Simulation summary

| Compound | Symmetry | Method | Electronic DOS at the Fermi energy [per eV per atom] |
|---|---|---|---|
| CaAs | P63/mmc | r2SCAN+rVV10 | 0.23 |
| Pd-Pt-Ga compound Pd4Pt3Ga | C2/m, #12 | r2SCAN | 1.13 |
| YMg2Si2 | I4/mmm | r2SCAN | 0.39 |
| Sr2AgZn4Ga3 | P-4m2 | r2SCAN | 0.44 |
| Y-Zr-Cu compound YZrCu4 | Pmmm, #47 | r2SCAN | 0.65 |
| Mg14FeBi | P-6m2 | r2SCAN | 0.42 |
| cobalt iron germanide (Co2FeGe) | P4/mmm, #123 | r2SCAN | 0.24 |
| La3Sc2Zn3 | Immm | r2SCAN | 0.96 |